First-principles data

H at the As position in Al4Sb3As (space group P-43m, #215) (an ordered alloy) was studied in r²SCAN+rVV10, where its nearest-neighbour H–Al distance, charge state -2 equals 1.63 angstrom and its H off-site displacement, q = -2 equals 1.21 angstrom.